DFT results

Calculations on N diffusion along the Σ7 (321)[-111] symmetric tilt grain boundary in bcc Ta with PBEsol (remark: the same calculation in r2SCAN missed its lab check) yield a segregation energy from its most stable site in bulk Ta (negative if bound) of -0.41 eV.